DFT results

We ran r2SCAN ΔSCF on r2SCAN+rVV10 geometries on a surface Cl atom (bonded to Si; 0.4 Å below the surface's top heavy atom; one of 4 alike) of α-cristobalite SiO2(101) surface with 4.9 Cl atoms per nm² (remark: its lab check passed, but had no case like this) and found that its EB(Cl 2p3/2) (E_vac = 0, calibrated to one experimental line) is 205.95 eV.
When a Cl atom (bonded to Si; one of 2 alike) of intact adsorbed SiHCl3 on amorphous Al2O3 bearing 7.2 OH groups per square nanometer (θ = 0.90 nm⁻²) is calculated with PBEsol ΔSCF on r2SCAN+rVV10 geometries (remark: its lab check passed, but had no case like this; one small patch, and a learned potential made the glass; the surface is metastable, as it has a lower form; at best metastable, as a reacted form is lower; a bond of the surface opens), the chlorine 2p3/2 ionisation energy referred to the adsorbate-free surface's vacuum level after calibration against a single measured line is 204.80 eV.
We ran PBEsol ΔSCF on r2SCAN+rVV10 geometries on a Cl atom (bonded to Ta, and to Ni of the surface; Cl-Ta 2.39 Å, Cl-surface Ni 2.26 Å) of intact adsorbed TaCl5 on bare NiSi (010) substrate (Pnma axes, b < a, c) (θ = 0.89 nm⁻²) (remark: its lab check passed, but had no case like this; the thin slab distorts; the surface is metastable, as it has a lower form; at best metastable, as a reacted form is lower) and found that its binding energy of the Cl 2p3/2 photoemission line (zero at the Fermi level, calibrated using one measured line) is 199.16 eV.
When a Cl atom (in ClGe; bonded to Ge) of reacted GeCl4 (split into ClGe (on Ru) and 3 × Cl (on Ru)) on clean (0001) surface of ruthenium (θ = 0.99 nm⁻²) is calculated with r2SCAN ΔSCF on r2SCAN+rVV10 geometries (remark: its lab check passed, but had no case like this; other products may be lower; a charge-transfer final state, so the main line may lie higher), the binding energy of the Cl 2p3/2 photoemission line (zero at the Fermi level, calibrated using one measured line) is 198.23 eV.
We ran RPBE ΔSCF on r2SCAN+rVV10 geometries on a Cl atom (in Cl3MoO; bonded to Mo, and to 2 Cu of the surface) of reacted MoOCl4 (split into Cl3MoO (on Cu) and Cl (on Cu)) on clean (111) surface of copper (θ = 1.14 nm⁻²) (remark: its lab check passed, but had no case like this; other products may be lower) and found that its binding energy of the Cl 2p3/2 photoemission line (zero at the Fermi level, calibrated using one measured line) is 198.48 eV.
When a Cl atom (in Cl4Mo; bonded to Mo) of the adsorbed product of the step O-H* + MoCl5 → O-MoCl4* + HCl on hydroxylated monoclinic HfO2(-111), with 2.3 terminal OH and 2.3 bridging OH per nm² (coverage 0.76 per nm²) is calculated with PBEsol ΔSCF on r2SCAN+rVV10 geometries (remark: its lab check passed, but had no case like this; the product may have lower forms), the chlorine 2p3/2 ionisation energy referred to the adsorbate-free surface's vacuum level after calibration against a single measured line is 203.35 eV.
We ran PBEsol ΔSCF on r2SCAN+rVV10 geometries on a Cl atom (bonded to 3 Ir of the surface) of reacted ClF3 (split into Cl (on Ir) and 3 × F (on Ir)) on (2×2) phase of fcc-site O on Ir(111) at 1/4 ML coverage (θ = 0.98 nm⁻²) (remark: its lab check passed, but had no case like this; other products may be lower) and found that its binding energy of the Cl 2p3/2 photoemission line (zero at the Fermi level, calibrated using one measured line) is 198.21 eV.
When a Cl atom (in BCl2; bonded to B; one of 2 alike) of reacted BCl3 (split into BCl2 (on Ge) and Cl (on Ge)) on bare Ge(100), with buckled dimers (p(2×2)) (coverage 0.78 per nm²) is calculated with r2SCAN ΔSCF on r2SCAN+rVV10 geometries (remark: its lab check passed, but had no case like this; other products may be lower; less sure, as electrons probably drifted into a level that the hole pulls down), the chlorine 2p3/2 ionisation energy referred to the adsorbate-free surface's vacuum level after calibration against a single measured line is 204.76 eV.
We ran PBEsol ΔSCF on r2SCAN+rVV10 geometries on a Cl atom (bonded to Nb; Cl-Nb 2.27 Å; one of 3 alike) of gaseous niobium pentachloride (NbCl5) (gas phase, single molecule) (remark: its lab check passed, but lacked some of these elements) and found that its EB(Cl 2p3/2) (E_vac = 0, calibrated to one experimental line) is 206.08 eV and its Cl 2p3/2 XPS chemical shift referenced to the Cl atom bonded to H in the free HCl molecule is -1.31 eV.
When a Cl atom (bonded to Si, and to Mo of the surface; one of 3 alike) of intact adsorbed SiHCl3 on clean (110) surface of molybdenum (θ = 0.89 nm⁻²) is calculated with PBEsol ΔSCF on r2SCAN+rVV10 geometries (remark: its lab check passed, but had no case like this; at best metastable, as a reacted form is lower), the binding energy of the Cl 2p3/2 photoemission line (zero at the Fermi level, calibrated using one measured line) is 200.78 eV.
We ran RPBE ΔSCF on r2SCAN+rVV10 geometries on a Cl atom (bonded to Mo, and to Si of the surface) of intact adsorbed MoO2Cl2 on bare CoSi2(111) slab whose topmost trilayer is Si–Co–Si (θ = 0.91 nm⁻²) (remark: its lab check passed, but had no case like this; partly dissociated, with a bond stretched by over 18%) and found that its binding energy of the Cl 2p3/2 photoemission line (zero at the Fermi level, calibrated using one measured line) is 198.43 eV.
We ran RPBE ΔSCF on r2SCAN+rVV10 geometries on a Cl atom (in ClMoO2; bonded to Mo) of the adsorbed product of the step MoO2Cl2 → MoO2Cl* + Cl* on clean (110) surface of tungsten (θ = 0.88 nm⁻²) (remark: its lab check passed, but had no case like this; the product may have lower forms) and found that its binding energy of the Cl 2p3/2 photoemission line (zero at the Fermi level, calibrated using one measured line) is 198.03 eV.
When a Cl atom (bonded to Ta, and to Rh of the surface; one of 2 alike) of intact adsorbed TaCl5 on clean (111) surface of rhodium (θ = 1.01 nm⁻²) is calculated with r2SCAN ΔSCF on r2SCAN+rVV10 geometries (remark: its lab check passed, but had no case like this), the binding energy of the Cl 2p3/2 photoemission line (zero at the Fermi level, calibrated using one measured line) is 198.79 eV.
We ran RPBE ΔSCF on r2SCAN+rVV10 geometries on a Cl atom (bonded to Al of the surface) of the adsorbed product of the step MoCl4* → MoCl3* + Cl* (earlier: MoCl5 dissociates at its bond to Cl) on clean (111) surface of aluminum (θ = 0.91 nm⁻²) (remark: its lab check passed, but had no case like this; the product may have lower forms) and found that its binding energy of the Cl 2p3/2 photoemission line (zero at the Fermi level, calibrated using one measured line) is 198.52 eV.
When a surface Cl atom (bonded to Hf of the adsorbate; 2.6 Å above the adsorbate-free surface's top heavy atom) beside reacted HfCp2Me2 (split into C11H13ClHf (with Cl from the slab, with no bond to the surface) and CH3 (on Si)) on Si(100)-(2×1), with one Cl on each dimer atom (coverage 0.85 per nm²) is calculated with PBEsol ΔSCF on r2SCAN+rVV10 geometries (remark: its lab check passed, but had no case like this; other products may be lower), the chlorine 2p3/2 ionisation energy referred to the adsorbate-free surface's vacuum level after calibration against a single measured line is 203.45 eV.
When a Cl atom (in Cl4HOSi2; bonded to Si; one of 4 alike) of the adsorbed product of the step O-Si(SiCl3)Cl2* + H2O → O-Si(SiCl3)Cl(OH)* + HCl (earlier: Si2Cl6 binds at O-H and loses Cl as HCl; SiCl3 = trichlorosilyl) on amorphous InGaZnO4 bearing 6.9 OH groups per square nanometer (θ = 0.86 nm⁻²) is calculated with HSE06 ΔSCF on r2SCAN+rVV10 geometries (remark: its lab check passed, but had no case like this; one small patch, and a learned potential made the glass; the surface is metastable, as it has a lower form; the product may have lower forms), the chlorine 2p3/2 ionisation energy referred to the adsorbate-free surface's vacuum level after calibration against a single measured line is 205.19 eV.
When a Cl atom (bonded to Ti of the surface) of the adsorbed product of the step HfCl4 → HfCl3* + Cl* on bare TiO2 rutile (110) surface (θ = 0.87 nm⁻²) is calculated with HSE06 ΔSCF on r2SCAN+rVV10 geometries (remark: its lab check passed, but had no case like this; the product may have lower forms), the chlorine 2p3/2 ionisation energy referred to the adsorbate-free surface's vacuum level after calibration against a single measured line is 204.01 eV.
We ran PBEsol ΔSCF on r2SCAN+rVV10 geometries on a Cl atom (bonded to Al and 2 Ru of the surface) of reacted AlCl3 (split into AlCl2 (on Ru) and Cl (on Al and Ru)) on clean (110) surface of RuAl (θ = 1.00 nm⁻²) (remark: its lab check passed, but had no case like this; other products may be lower) and found that its binding energy of the Cl 2p3/2 photoemission line (zero at the Fermi level, calibrated using one measured line) is 198.96 eV.
We ran HSE06 ΔSCF on r2SCAN+rVV10 geometries on a Cl atom (bonded to Al of the surface) of reacted SiH2Cl2 (split into ClH2Si (on Al and N) and Cl (on Al)) on clean (10-10) surface of AlN (θ = 1.08 nm⁻²) (remark: its lab check passed, but had no case like this; other products may be lower) and found that its chlorine 2p3/2 ionisation energy referred to the adsorbate-free surface's vacuum level after calibration against a single measured line is 204.13 eV.
We ran PBEsol ΔSCF on r2SCAN+rVV10 geometries on a Cl atom (bonded to Hf, and to Ti of the surface; one of 3 alike) of intact adsorbed HfCl4 on clean (001)-oriented C54 TiSi2 surface (θ = 0.64 nm⁻²) (remark: its lab check passed, but had no case like this; the thin slab distorts; the surface is metastable, as it has a lower form; partly dissociated, with a bond stretched by over 18%) and found that its binding energy of the Cl 2p3/2 photoemission line (zero at the Fermi level, calibrated using one measured line) is 199.12 eV.
When a Cl atom (in Cl3Zr; bonded to Zr) of the adsorbed product of the step O-H* + ZrCl4 → O-ZrCl3* + HCl on (0001)-oriented wurtzite-phase ZnO, surface-hydroxylated to 5.6 bridging OH groups/nm² (θ = 0.92 nm⁻²) is calculated with PBEsol ΔSCF on r2SCAN+rVV10 geometries (remark: its lab check passed, but had no case like this; the slab has an unscreened polarization field; the slab's own field lowers the top's lines by roughly 0.2 eV against the substrate's; the product may have lower forms), the chlorine 2p3/2 ionisation energy referred to the adsorbate-free surface's vacuum level after calibration against a single measured line is 201.85 eV.